First-principles data

With r2SCAN+U, we obtain for CaFeF6 (space group P-1) a modulus of rigidity of 15.2 GPa, a Young's modulus E of 35.5 GPa, a Poisson's ratio of 0.17, a density ρ of 3.16 g/cc, a K of 13.9 GPa and a universal anisotropy of 11.
Calculations on monoclinic Mg₂NiSi₂ (space group C2/m) with r2SCAN meta-GGA yield a modulus of rigidity of 44.5 GPa, a Young's modulus E of 116 GPa, a Poisson's ratio of 0.30, a density ρ of 3.45 g/cc, a K of 96.0 GPa and a universal anisotropy of 1.2.
Calculations on tetragonal CoNi₃ (space group P4/nmm) with r2SCAN meta-GGA yield a modulus of rigidity of 109 GPa, a Young's modulus E of 281 GPa, a Poisson's ratio of 0.29, a density ρ of 9.22 g/cc, a K of 219 GPa and a universal anisotropy of 0.82.
Calculations on tetragonal Ba₂MnTe₂F₂ (space group P-4m2) with r2SCAN+rVV10 yield a modulus of rigidity of 22.3 GPa, a Young's modulus E of 57.3 GPa, a Poisson's ratio of 0.29, a density ρ of 5.48 g/cc, a K of 43.5 GPa and a universal anisotropy of 1.2.
With r2SCAN meta-GGA, we obtain for orthorhombic PdPt₂Cu (space group Imma) a modulus of rigidity of 77.1 GPa, a Young's modulus E of 207 GPa, a Poisson's ratio of 0.35, a density ρ of 16.2 g/cc, a K of 225 GPa and a universal anisotropy of 0.55.
With r2SCAN meta-GGA, we obtain for tetragonal FeGaAl (space group I4mm) a modulus of rigidity of 97.5 GPa, a Young's modulus E of 231 GPa, a Poisson's ratio of 0.19, a density ρ of 6.53 g/cc, a K of 123 GPa and a universal anisotropy of 0.82.
Calculations on tetragonal La₅CuIn₄ (space group P4/mmm) with r2SCAN meta-GGA yield a modulus of rigidity of 22.4 GPa, a Young's modulus E of 58.4 GPa, a Poisson's ratio of 0.30, a density ρ of 6.85 g/cc, a K of 49.0 GPa and a universal anisotropy of 1.7.
With r2SCAN meta-GGA, we obtain for Heusler LuPd₂In a modulus of rigidity of 41.2 GPa, a Young's modulus E of 111 GPa, a Poisson's ratio of 0.35, a density ρ of 11.3 g/cc, a K of 124 GPa and a universal anisotropy of 0.78.
With r2SCAN meta-GGA, we obtain for tetragonal La₂CuZnAl₆ (space group P4mm) a modulus of rigidity of 55.0 GPa, a Young's modulus E of 135 GPa, a Poisson's ratio of 0.23, a density ρ of 4.74 g/cc, a K of 82.3 GPa and a universal anisotropy of 0.51.
Calculations on monoclinic LiEu₂Si₃ (space group C2/m) with r2SCAN meta-GGA yield a modulus of rigidity of 43.6 GPa, a Young's modulus E of 104 GPa, a Poisson's ratio of 0.19, a density ρ of 5.05 g/cc, a K of 55.1 GPa and a universal anisotropy of 0.19.
With r2SCAN meta-GGA, we obtain for tetragonal zinc nitride fluoride (space group I-42d) a modulus of rigidity of 18.0 GPa, a Young's modulus E of 50.7 GPa, a Poisson's ratio of 0.41, a density ρ of 5.16 g/cc, a K of 90.9 GPa and a universal anisotropy of 22.
Calculations on Ca8Ag2Ga (space group C2/m) with r2SCAN meta-GGA yield a modulus of rigidity of 10.7 GPa, a Young's modulus E of 28.1 GPa, a Poisson's ratio of 0.32, a density ρ of 2.86 g/cc, a K of 25.4 GPa and a universal anisotropy of 0.66.